PBEsol run on MgY2GeO6 (R-3), (11-20) surface, 5.4 Å film finished: calculated band gap = 3.2 eV
r2SCAN run on trigonal Ga6PSb5 (No. 156), neutral Sb vacancy (site 2 of 5), 36-atom cell, μ_i = μ_i(pure element) finished: defect formation energy = 3.1 eV
r2SCAN run on monoclinic intermetallic Ti4In9Hg (No. 6), two widely spaced dopants (remark: doubtful: the reference from which the result counts may be unsound) finished: pairwise interaction energy ΔE_int (positive = repulsive) = 0.012 eV
PBEsol+U run on tetragonal beryllium zinc sulfide (BeZn4S5) (No. 119), (100) surface plane, 3.7 Å thick film (remark: doubtful: it includes the strain energy of another functional's geometry) finished: E_surf = 0.5 J/m^2
PBEsol run on TiV2Ru (F-43m) finished: lowest optical phonon frequency at Γ (imaginary shown as negative) = 221.6 1/cm
r²SCAN+D4 run on orthorhombic Hg5Se3Te2 (No. 44), (010) surface plane, 11.1 Å thick film finished: electron affinity χ = 4.8 eV
optB88-vdW run on cubic rhodium aluminum boride (Rh6Al2B) (No. 225), (111) surface plane, 13.5 Å thick film finished: density of states N(E) averaged over approximately E_F ± 0.2 eV = 0.742 states/eV per atom
HISS run on intermetallic La8PtAu2, film, in (110) orientation,, ~10 Å thick, indexed on the ordered crystal's axes, outermost La replaced by Y finished: density of states N(E) averaged over approximately E_F ± 0.2 eV = 0.933 states/eV per atom
HSE06 run on cubic intermetallic Bi2Pd (No. 225), Bi-site Sb, 1 out of 16 finished: density of states N(E) averaged over approximately E_F ± 0.4 eV = 0.327 states/eV per atom
r²SCAN+D3(BJ) run on rhombohedral Ti8CN4 (No. 166) finished: density of states N(E) averaged over approximately E_F ± 0.4 eV = 0.514 states/eV per atom
r2SCAN run on cubic lithium oxide (LiO2) (No. 205), (001) surface plane, 12.0 Å thick film finished: mean nearest-neighbor separation = 1.552 angstrom, film thickness t from the outermost nuclear positions = 9.593 angstrom, min. internuclear distance = 1.306 angstrom
r2SCAN run on Hf2CN (P4/nmm), (100) surface, 9.7 Å film finished: density of states N(E) averaged over approximately E_F ± 0.2 eV = 0.368 states/eV per atom